We ran PET-MAD-S 1.6 (machine-learned potential) on a Hf substitutional on Zr (site 2 of 3) in As2 Sb2 Ti1 Zr3 (space group P3m1) (1/12 substitution) and found that its substitution energy E_sub is 0.43 eV.
When Mg substituting for Li in LiSb3O8 (space group P21/c) (1 in 4) is calculated with HSE (remark: doubtful: it includes the strain energy of another functional's geometry), the substitution energy E_sub is -1.08 eV.
We ran LDA on a Sb substitutional on As (site 2 of 3) in As7 Ga6 In1 (space group R3) (1/14 substitution) (remark: doubtful: it includes the strain energy of another functional's geometry) and found that its substitution energy E_sub is 0.53 eV.
We ran r²SCAN on a Ti substitutional on Zr in Fe2 Zr1 (space group I41/amd) (1-in-8 doping, with -1.5% equibiaxial strain parallel to (001)) (remark: doubtful: it includes the strain energy of another functional's geometry) and found that its substitution energy E_sub is -0.19 eV.
We ran GGA-PBEsol on a Ta substitutional on Al in Al1 Cu1 Pt2 (space group P4/mmm) (1/8 substitution) and found that its substitution energy E_sub is 0.85 eV.
We ran r²SCAN+SOC on an Au substitutional on Hg (next to 4 Te) in Cd1 Hg2 S1 Te2 (space group Imm2) (1/10 substitution) (remark: doubtful: it includes the strain energy of another functional's geometry) and found that its substitution energy E_sub is 0.82 eV.
We ran PET-OMAD-S (machine-learned potential) on Bi substituting for Sb in Ba2Sr2Sb2O (space group I4/mmm) (1 in 10) and found that its substitution energy E_sub is 0.28 eV.
When Br substituting for S (site 1 of 3) in Cu2ZnSnS4 (space group Pmn21) (1 in 16) is calculated with HSE (remark: doubtful: it includes the strain energy of another functional's geometry), the substitution energy E_sub is 0.89 eV.
We ran PET-OMat-S (machine-learned potential) on Zn substituting for Al (next to 4 As) in InAl3As3Sb (space group Pm) (1 in 12) and found that its substitution energy E_sub is 0.63 eV.
We ran r²SCAN+D3(BJ)-ATM+SOC on an In substitutional on vanadium in vanadium monosulfide (space group P-6m2) (1/18 substitution) and found that its substitution energy E_sub is 4.34 eV.
When a Zr substitutional on Nb (3-fold site) in C3 Hf1 Nb2 W1 (space group R3m) (1/14 substitution) is calculated with MS0 (remark: doubtful: it includes the strain energy of another functional's geometry), the substitution energy E_sub is 0.02 eV.
We ran HSE on Hg substituting for Zn in stannite CuZn2InS4 (space group I-42m) (1 in 8) (remark: doubtful: it includes the strain energy of another functional's geometry) and found that its substitution energy E_sub is 1.53 eV.